Computed values

| formula | symmetry | measured | functional | remark | result |
|---|---|---|---|---|---|
| Ba7Ru4O15Br2 | R-3m | - | r2SCAN meta-GGA | - | Curie Weiss temperature 73 K |
| CoV<sub>6</sub>As | Pm-3 | - | r2SCAN meta-GGA | - | Curie Weiss temperature -20 K |
| Sr3Ca5Mn7TiO24 | Cm | - | r2SCAN meta-GGA | - | Curie Weiss temperature -251 K |
| ZnEuSbF | P4/nmm | - | r2SCAN+U | - | Curie Weiss temperature -6.4 K |
| Ga<sub>4</sub>Co<sub>3</sub> | R-3m | - | r2SCAN meta-GGA | The state that began with all its spins parallel has moments of quite other sizes, and lies 5.7 meV per spin above this order in r2SCAN, which is far less than in the model. So its spins don't follow the model, and none of these values can be relied on | Curie Weiss temperature -41 K |
| MgZnRhO4 | Imma | - | r2SCAN meta-GGA | - | Curie Weiss temperature 0.052 K |
| gamma-manganese dioxide | C2/m | MnO2 (phase not stated): Curie-Weiss temperature = -480 K | r2SCAN meta-GGA | - | Curie Weiss temperature -170 K |
| EuAg2Si2 | I4/mmm | - | r2SCAN+U | - | Curie Weiss temperature -47 K |
| PdEu<sub>2</sub>H<sub>4</sub> | Pnma | - | r2SCAN+U | - | Curie Weiss temperature 25 K |
| CrYS<sub>3</sub> | Pnma | - | r2SCAN meta-GGA | - | Curie Weiss temperature -100 K; fastest magnon speed 14 km/s |
| wurtzite cobalt monoxide | - | CoO (MgO type, Fm-3m): Curie-Weiss temperature = -330 K | r2SCAN meta-GGA | - | Curie Weiss temperature -352 K |
| Eu3InP3 | Pnma | - | r2SCAN+U | - | Curie Weiss temperature 29 K |